Computed values

## BaLa2IrO6(O2) in P2/m, at 600 K
r2SCAN results
frequency below which heat is carried in 100 nm grains (50%): 71 cm-1
frequency below which heat is carried in 100 nm grains (90%): 372 cm-1

## barium calcium zinc antimonide BaCaZnSb$_{2}$ in Cmc2$_{1}$, No. 36, temperature: 300 K
r2SCAN+rVV10 results
frequency below which heat is carried in 100 nm grains (50%): 56 cm-1
frequency below which heat is carried in 100 nm grains (90%): 125 cm-1

## strontium cerium nitride SrCeN$_{2}$ in R$\bar{3}$m, No. 166, temperature: 300 K
r2SCAN results
frequency below which heat is carried in 100 nm grains (50%): 98 cm-1
frequency below which heat is carried in 100 nm grains (90%): 235 cm-1

## W$_{6}$PCl$_{17}$ in C2, No. 5, temperature: 300 K
r2SCAN+U+rVV10 results
frequency below which heat is carried in 100 nm grains (50%): 23 cm-1
frequency below which heat is carried in 100 nm grains (90%): 56 cm-1